formula & case & theory & remark & ⁶⁷Zn NQCC (C_Q) [MHz] & η (EFG) \\
\hline
non-crystalline InGaZnO$_{4}$ & Zn atom (bonded to 4 O; 2.46 Å from the defect) at interstitial H (charge -1; as H on metal; nearest metals Zn at 1.7 Å, Zn at 1.8 Å, In at 2.2 Å, Zn at 2.5 Å and In at 3.2 Å) & r²SCAN & such values missed their lab check; a learned potential made the glass; usually not the lowest form at this charge & -12.3 & 0.68 \\